Simulation summary

PET-OMat-S (machine-learned potential) predicts that Y2Ni2SiTe [R3m, #160] has a G_VRH of 47.13 GPa, an aggregate Young's modulus Y (VRH) of 119.4 GPa, a single-crystal elastic constant C11 of 146.1 GPa, a single-crystal elastic constant C12 of 50.22 GPa, a single-crystal elastic constant C13 of 62.01 GPa and a single-crystal elastic constant C33 of 127.9 GPa.

PBE+U gives TePF [P-6m2, #187] a mean density of states in a window of roughly ±0.2 eV centred on EF of 0.414 states/eV per atom.

LDA gives ordered ZnSe0.5Te0.5 [P3m1, #156] (ε_biax = +1.5% in the (11-20) plane, all other strains zero) a softest optical mode frequency at q = 0 (negative if unstable) of 46.06 cm⁻¹.

rVV10 gives PbSrTi2O6 [P4mm] (-3% uniaxial strain along [110]) (remark: doubtful: it relaxed to a cell whose proportions differ from the given one's by over 8%) an E_strained − E_unstrained of 8.522 meV atom⁻¹ and a uniaxial stress (tension positive) of -7.024 GPa.